Computed values

When an O vacancy filled by one H in amorphous In-Hf-Zn oxide, In:Hf:Zn atomic ratio 3:1:2 (12 sampled sites that can trap electrons, Fermi level at the conduction band minimum) is calculated with DFT (r2SCAN) (remark: a learned potential made the glass; not checked against measurements), the fraction of sites where charge state +1 has the lowest formation energy is 100 %.

We ran HISS on an O vacancy holding one H in amorphous In-Ti oxide (In:Ti = 5:1) (11 sampled sites that can trap electrons, Fermi level at the conduction band minimum) (remark: a learned potential made the glass; not checked against measurements; single trapped electrons weren't searched, and may be lower in hybrids) and found that its fraction of sites where charge state +1 has the lowest formation energy is 100 %.

When H_i in a-Sn-Zn-O (Sn:Zn = 2:1) (12 sampled sites that can trap electrons, Fermi level at the conduction band minimum) is calculated with DD-PBE0 (remark: a learned potential made the glass; not checked against measurements), the fraction of sites where charge state +1 has the lowest formation energy is 83 % and the fraction of sites where charge state -1 has the lowest formation energy is 17 %.